We ran r2SCAN on tetragonal Ta3PdIr2 in P4/mmm, no. 123 and found that its volume is 15.9 Å³ per atom.